First-principles data

PET-OMat-S (machine-learned potential) gives a Li atom occupying a Na lattice site (site 3 of 3) in BiNa3O4 [P2/c] (1 in 12) a ΔE_sub of -0.3 eV.
DFT (r2SCAN) gives a Zn atom occupying an In lattice site (next to 1 As and 3 P) in AsB2In2P3 [Pm] (1 in 8) (remark: doubtful: it includes the strain energy of another functional's geometry) a ΔE_sub of -0.7 eV.
PET-OMat-S (machine-learned potential) gives Ga substituting for Ge (site 2 of 3) in Ge3Si3N8 [Pm] (1 in 6) a ΔE_sub of 0.8 eV.
DFT (PBEsol) predicts that a Ga atom occupying a Zn lattice site (site 3 of 4) in ordered Mg0.125Zn0.875O [Amm2] (1 in 14) has a ΔE_sub of -0.4 eV.
PET-OMAD-S (machine-learned potential) gives Ga substituting for Al (next to 4 Pt) in Pt3CuAl8 [Cmmm] (1 in 16) a ΔE_sub of 0.4 eV.
r2SCAN+rVV10 predicts that a C atom occupying a N lattice site (site 2 of 4) in MoN2Ta [P3m1] (1 in 16) (remark: doubtful: it includes the strain energy of another functional's geometry) has a ΔE_sub of 0.5 eV.
vdW-DF-C09 gives a Pb atom occupying an In lattice site (site 1 of 2) in ordered In0.4Ga0.6As [Cm] (1 in 6) (remark: doubtful: it includes the strain energy of another functional's geometry) a ΔE_sub of 1.2 eV.
PET-OMAD-S (machine-learned potential) predicts that a Bi atom occupying a Tl lattice site in TlZr3 [Pm-3n] (1 in 8) has a ΔE_sub of -0.6 eV.
WC gives a Bi atom occupying a Si lattice site (11-fold site) in Al2Fe3Si3 [P-1] (1 in 12) (remark: doubtful: it includes the strain energy of another functional's geometry) a ΔE_sub of 4.0 eV.
DFT (r2SCAN) predicts that a Cu atom occupying an Au lattice site in AuMg5 [R32] (1 in 4) (remark: doubtful: it includes the strain energy of another functional's geometry) has a ΔE_sub of 1.5 eV.
DFT (PBE) predicts that Nb substituting for Mo in WMoO6 [P4mm] (1 in 4) has a ΔE_sub of -0.8 eV.
SevenNet-0 (machine-learned potential) gives Li substituting for Cd in defect chalcopyrite CdAl2Te4 [I-4] (1 in 5) a ΔE_sub of -0.7 eV.
DFT (PBEsol) gives an As atom occupying a Si lattice site in CoHfNiSi2 [I-4m2] (1 in 10) a ΔE_sub of 0.7 eV.
SevenNet-0 (machine-learned potential) predicts that a Si atom occupying an Al lattice site in scandium aluminate [R32] (1 in 8) has a ΔE_sub of 1.9 eV.
MACE-MPA-0 (machine-learned potential) gives a Fe atom occupying a Ni lattice site in CoNiSi4 [P4/mmm] (1 in 4) a ΔE_sub of 0.2 eV.
DFT (PBEsol) predicts that Mg substituting for Sc (site 1 of 3) in Sc5GaN6 [C2/m] (1 in 10) has a ΔE_sub of 3.5 eV.
PET-OMat-S (machine-learned potential) gives a Ru atom occupying an Ir lattice site in AuIrSn2Zr2 [R3m] (1 in 4) a ΔE_sub of 1.0 eV.
PBE+D3(BJ) predicts that a vanadium atom occupying a Ta lattice site in tantalum diselenide [P6_3/mmc] (1 in 8) has a ΔE_sub of 0.4 eV.
DFT (PBE) gives a Sb atom occupying a Mo lattice site in MoSTe [P6_3mc] (1 in 8) (remark: doubtful: it includes the strain energy of another functional's geometry) a ΔE_sub of 3.8 eV.
r2SCAN+SOC predicts that a La atom occupying a Th lattice site in B4ThTi [Cmmm] (1 in 4) (remark: doubtful: it includes the strain energy of another functional's geometry) has a ΔE_sub of 0.9 eV.
rVV10 predicts that an As atom occupying a S lattice site (site 1 of 2) in ordered InSe0.5S0.5 [R3m] (1 in 8) has a ΔE_sub of 1.7 eV.
PET-OMat-S (machine-learned potential) predicts that Sn substituting for Sb (site 1 of 3) in a sheet of BiSb3Se2Te4 (1 in 6) has a ΔE_sub of -0.2 eV.
DFT (LDA) predicts that a C atom occupying a N lattice site (next to 2 Hf and 4 Ti) in HfN6Ti5 [P-1] (1 in 12) (remark: doubtful: it includes the strain energy of another functional's geometry) has a ΔE_sub of 2.7 eV.
rVV10 predicts that a Bi atom occupying a Te lattice site in Hf2S2SeTe [P3m1] (1 in 4) has a ΔE_sub of 1.3 eV.
DFT (PBE) gives a Cu atom occupying a Zn lattice site (next to 3 S and 1 Te) in ordered ZnS0.5Te0.5 [R3m] (1 in 14) (remark: doubtful: it includes the strain energy of another functional's geometry) a ΔE_sub of 1.1 eV.
PET-OMat-S+D3(BJ) (machine-learned potential) predicts that Ge substituting for Si (site 1 of 2) in HfZrSi2O8 [I-4] (1 in 4) has a ΔE_sub of 3.3 eV.
DFT (LDA) predicts that a Co atom occupying an Al lattice site (site 2 of 2) in Al2InN5Sc2 [R3m] (1 in 8) has a ΔE_sub of 3.1 eV.
DFT (PBEsol) predicts that P substituting for C (site 4 of 6) in NbSi5C6 [P3m1] (1 in 24) has a ΔE_sub of 1.4 eV.
DFT (LDA) gives Pb substituting for Bi (next to 6 Se) in Bi2Sb2Se3Te3 [Cm] (1 in 6) (remark: doubtful: it includes the strain energy of another functional's geometry) a ΔE_sub of 0.1 eV.
RPBE gives Bi substituting for Zn in BeZnO2 [I-42d] (1 in 8) (remark: doubtful: it includes the strain energy of another functional's geometry) a ΔE_sub of 4.4 eV.
PET-OMat-S (machine-learned potential) predicts that a Cu atom occupying a Zn lattice site in H4N2SeZn [P2_1] (1 in 4) has a ΔE_sub of 1.6 eV.
PET-MAD-S 1.6 (machine-learned potential) predicts that an In atom occupying a Zn lattice site (site 3 of 3) in LaPd5YZn5 [P3m1] (1 in 15) has a ΔE_sub of 0.2 eV.